First-principles data

Calculations on a neutral Se vacancy (site 2 of 4) in TiSnSe4 in P3m1 (24-atom cell, from the pure elements) with PBEsol (remark: doubtful: it includes the strain energy of another functional's geometry) yield an E_f of 1.2 eV.
Calculations on a neutral N-site vacancy (V_N) (site 1 of 8) in InAlN2 (indium aluminum nitride) in P3m1 (vs. pure elements, 48 atoms/cell) with PBE+D3(BJ) (remark: doubtful: it includes the strain energy of another functional's geometry) yield an E_f of 4.8 eV.
With PBE+D3(BJ), we obtain for a neutral In-site vacancy (V_In) (site 1 of 4) in In4Se3S in P3m1 (vs. pure elements, 32 atoms/cell) an E_f of 2.8 eV.
Calculations on a neutral In-site vacancy (V_In) (next to 2 As and 2 P) in In3PAsSb in Imm2 (vs. pure elements, 30 atoms/cell) with SevenNet-0 (machine-learned potential) yield an E_f of 2.1 eV.
With PBE, we obtain for a neutral Sc-site vacancy (V_Sc) (site 2 of 3) in Sc3In3AlN7 (scandium indium aluminum nitride) in Cm (vs. pure elements, 28 atoms/cell) (remark: doubtful: it includes the strain energy of another functional's geometry) an E_f of 8.8 eV.
With MACE-MPA-0 (machine-learned potential), we obtain for a neutral Ta-site vacancy (V_Ta) in Li2TaNbO6 (lithium tantalum niobium oxide) in R3 (vs. pure elements, 40 atoms/cell) an E_f of 17.3 eV.
Calculations on a neutral Ge vacancy (site 5 of 5) in Sn2Ge5Si5 in P3m1 (36-atom cell, from the pure elements) with MACE-MPA-0 (machine-learned potential) yield an E_f of 2.6 eV.
With PBEsol, we obtain for a neutral Mo-site vacancy (V_Mo) in A15 Mo3Al (32-atom host supercell, Mo-rich regime) an E_f of 3.6 eV.
With PBE, we obtain for a neutral Se vacancy (4-fold site) in a sheet of SrHfSe6 (32-atom cell, from the pure elements) (remark: doubtful) an E_f of 0.4 eV.
With BLYP, we obtain for a neutral Na-on-Al antisite in NaAlSi in P4/nmm (24-atom cell, from the pure elements) an E_f of 1.2 eV.
With PBEsol, we obtain for a neutral Ti-site vacancy (V_Ti) (3-fold site) in Ti8C5 (titanium carbide) in R-3m (26-atom host supercell, Ti-rich regime) an E_f of 4.9 eV.
Calculations on a neutral native W interstitial (W_i) in TaW3Se8 (tantalum tungsten selenide) in Pmm2 (vs. pure elements, 24 atoms/cell) with optB88-vdW (remark: doubtful: it includes the strain energy of another functional's geometry) yield an E_f of 3.5 eV.
With r²SCAN, we obtain for a neutral S-on-Se antisite (site 1 of 5) in Zr2Sn2S3Se5 in P1 (24-atom cell, from the pure elements) (remark: doubtful: it includes the strain energy of another functional's geometry) an E_f of -0.2 eV.
With r²SCAN, we obtain for a neutral Cu vacancy in Cu2CdSnTe4 in I-42m (32-atom cell, from the pure elements) an E_f of 0.4 eV.
Calculations on a neutral S antisite on the Pt site (S_Pt) (next to 6 S) in PtSTe in P-3m1 (vs. pure elements, 24 atoms/cell) with r²SCAN+D3(BJ) yield an E_f of 2.0 eV.
With r²SCAN, we obtain for a neutral Sb-site vacancy (V_Sb) (site 3 of 3) in Ga2Al2AsSb3 in Pm (vs. pure elements, 32 atoms/cell) an E_f of 2.9 eV.
With optB88-vdW, we obtain for a neutral Ti-site vacancy (V_Ti) in ZrTiN2 (zirconium titanium nitride) in P4/mmm (vs. pure elements, 32 atoms/cell) (remark: doubtful: it includes the strain energy of another functional's geometry) an E_f of 2.8 eV.
With PBE, we obtain for a neutral Sn antisite on the Ge site (Sn_Ge) in GeSn3O8 in P2/m (vs. pure elements, 48 atoms/cell) (remark: doubtful: it includes the strain energy of another functional's geometry) an E_f of -0.1 eV.
Calculations on a neutral Te antisite on the Mo site (Te_Mo) in WMoS2Te2 in P-6m2 (vs. pure elements, 24 atoms/cell) with PBE+D3(BJ) yield an E_f of 3.8 eV.
Calculations on a neutral Ge vacancy in SiGe in Pmma (32-atom cell, Ge-rich) with PBEsol yield an E_f of 3.0 eV.
With PBE, we obtain for a neutral Si-site vacancy (V_Si) (site 2 of 2) in Ge3Si in P3m1 (32-atom host supercell, Si-rich regime) (remark: doubtful: it includes the strain energy of another functional's geometry) an E_f of 1.8 eV.
Calculations on a neutral Bi-site vacancy (V_Bi) in intermetallic In2Bi in P6_3/mmc (36-atom host supercell, In-rich regime) with PBEsol yield an E_f of 0.8 eV.
Calculations on a neutral Li-on-Mg antisite (14-fold site) in Mg3Li2Au in P-3m1 (36-atom cell, from the pure elements) with PBEsol yield an E_f of 0.2 eV.
With SCAN, we obtain for a neutral Ni-site vacancy (V_Ni) in CoNi3Si8 (cobalt nickel silicide) in Pm-3m (vs. pure elements, 24 atoms/cell) (remark: doubtful: it includes the strain energy of another functional's geometry) an E_f of 3.0 eV.
Calculations on a neutral S vacancy (site 7 of 7) in NbW3S7Se in P3m1 (36-atom cell, from the pure elements) with r²SCAN (remark: doubtful: it includes the strain energy of another functional's geometry) yield an E_f of 2.4 eV.
Calculations on a neutral Al-site vacancy (V_Al) in intermetallic IrPtAl2 in P4/mmm (vs. pure elements, 32 atoms/cell) with PBE yield an E_f of 1.8 eV.
With MACE-MPA-0 (machine-learned potential), we obtain for a neutral Al antisite on the Ga site (Al_Ga) (6-fold site) in GaAlO3 (gallium aluminum oxide) in P1 (vs. pure elements, 30 atoms/cell) an E_f of -3.0 eV.
With PBE, we obtain for a neutral Ge-site vacancy (V_Ge) (site 6 of 15) in SnGe15 (tin germanide) in P3m1 (48-atom host supercell, Sn-rich regime) (remark: doubtful: it includes the strain energy of another functional's geometry) an E_f of 1.9 eV.
With LDA, we obtain for a neutral Se-site vacancy (V_Se) (site 3 of 3) in Cu2SSe in P3m1 (vs. pure elements, 36 atoms/cell) (remark: doubtful: it includes the strain energy of another functional's geometry) an E_f of 2.3 eV.
With LDA, we obtain for a neutral Te-site vacancy (V_Te) (site 2 of 2) in a sheet of MoSeTe (vs. pure elements, 36 atoms/cell) (remark: doubtful: it includes the strain energy of another functional's geometry) an E_f of 2.0 eV.
With RPBE, we obtain for a neutral Ga-site vacancy (V_Ga) (site 4 of 5) in Ga5Al3As8 (gallium aluminum arsenide) in P3m1 (vs. pure elements, 48 atoms/cell) (remark: doubtful: it includes the strain energy of another functional's geometry) an E_f of 2.7 eV.
Calculations on a neutral In-site vacancy (V_In) in a sheet of InGaSeTe (vs. pure elements, 36 atoms/cell) with r²SCAN+rVV10 yield an E_f of 2.6 eV.